Calculated properties

When the reaction O-InMe2* + H2O + H2O → O-InMe(OH)* + CH4 + H2O (co-reactant's ligand exchange; following O-H* + InMe3 → O-InMe2* + CH4; the grafted In is bonded to one O and one OH of the surface) on α-cristobalite SiO2(101) with 4.9 Q3 silanols (single Si-OH) per nm² (A = 1.63 nm² per surface cell) is calculated with r2SCAN+rVV10 (remark: not checked against measurements), the adsorption energy of both molecules together, before reaction, negative if bound is -1.41 eV, the overall reaction energy, from separated reactants to separated products is -0.79 eV, the energy of reaction from isolated reactants to isolated products, at the best site identified is -0.97 eV, the reaction energy ΔE, separated reactants → adsorbed products (before desorption) is -2.06 eV and the total desorption energy for the two gaseous byproducts is 1.26 eV.
We ran rev-vdW-DF2//r2SCAN+rVV10 on the etch step (*Si)2(*SiH)SiH + HF(g) + H2O(g) → (*Si)2SiHF + *SiH2 + H2O(g) (HF breaking the Si-Si dimer bond, with H2O as the proton's relay) on Si(100)-(2×1) passivated with one H per dimer atom (two per dimer) (surface area of 1.18 nm² per cell) (remark: not checked against measurements) and found that its total binding energy of the two co-adsorbed molecules before reaction (negative if bound) is -0.64 eV, its net reaction energy including product desorption, relative to the separated reactants is -1.15 eV, its reaction energy before product desorption, relative to the separated reactants is -1.36 eV and its product desorption energy is 0.21 eV.
When the etch step (*N)2(*NH)SiCl + HF(g) + H2O(g) → (*N)2(*NH)SiF + HCl(g) + H2O(g) (HF replacing Cl, with H2O as the proton's relay) on (0001) surface of β-Si3N4 terminated by NH2 (6.0 nm⁻²) and NH (6.0 nm⁻²) (simulation cell of 1.50 nm²) is calculated with rev-vdW-DF2//r2SCAN+rVV10 (remark: not checked against measurements), the total binding energy of the two coadsorbed reactants relative to the free molecules and surface (negative if bound) is -1.10 eV, the energy of the separated products relative to the separated reactants is -0.47 eV, the energy of the adsorbed products relative to the separated reactants is -1.23 eV and the product desorption energy (total for both gas molecules) is 0.76 eV.
When the etch step (*Ge)(*GeH)(*Si)SiF + HF(g) + H2O(g) → (*GeH)(*Si)SiF2 + *GeH + H2O(g) (HF breaking the Si-Ge back bond, with H2O as the proton's relay) on H-terminated Si0.5Ge0.5(100)-(2×1) with one H per dimer atom (silicon atom with starting bonds of 1.61 Å to fluorine, 2.36 Å to silicon and 2.39 and 2.46 Å to germanium, losing the 2.39 Å bond, 1.22 nm² simulation cell) is calculated with HSE06-D3(BJ)//r2SCAN+rVV10 (remark: not checked against measurements; one random arrangement of the alloy), the total binding energy of the two coadsorbed reactants relative to the free molecules and surface (negative if bound) is -0.82 eV, the energy of the separated products relative to the separated reactants is -0.50 eV, the energy of the adsorbed products relative to the separated reactants is -0.82 eV and the desorption energy of the gas-phase product is 0.32 eV.
We ran HSE06-D3(BJ)//r2SCAN+rVV10 on the etch step (*Ge)3GeH + HF(g) + NH3(g) → (*Ge)3GeF + H2(g) + NH3(g) (HF replacing H, with NH3 as the proton's relay) on hydrogen-terminated germanium (111) with one Ge-H bond per top-layer atom (simulation cell of 1.25 nm²) (remark: not checked against measurements) and found that its total binding energy of the two coadsorbed reactants relative to the free molecules and surface (negative if bound) is -0.83 eV, its energy of the separated products relative to the separated reactants is -0.23 eV, its energy of the adsorbed products relative to the separated reactants is -0.52 eV and its product desorption energy (total for both gas molecules) is 0.30 eV.
When the etch step *Ga + *OH + HF(g) + H2O(g) → *Ga-F + H2O(g) + H2O(g) (HF turning OH into H2O, with H2O as the proton's relay) on GaAs(110), with one OH on each top Ga and one H on each top As (surface area of 1.35 nm² per cell) is calculated with r2SCAN+rVV10 (remark: not checked against measurements; the surface is metastable, as it has a lower form), the total binding energy of the two co-adsorbed molecules before reaction (negative if bound) is -1.42 eV, the net reaction energy including product desorption, relative to the separated reactants is -0.11 eV, the energy of reaction at the most favorable site found, from isolated reactants to desorbed products is -0.40 eV and the reaction energy before product desorption, relative to the separated reactants is -1.65 eV.